DFT results

Calculations on a surface Zr atom (bonded to 5 O, and to O of the adsorbate; 1.0 Å below the adsorbate-free surface's top heavy atom) beside reacted tBuOH (split into C4H9O (on Zr) and H (on O)) on clean monoclinic ZrO2(-111) slab (adsorbed at an areal density of 0.75/nm²) with HSE06 ΔSCF on r²SCAN+rVV10 geometries (remark: its lab check passed, but had no case like this; other products may be lower; less sure for a transition metal in a compound) yield an EB(Zr 3d5/2) − EB(substrate Zr 3d5/2) of -0.13 eV.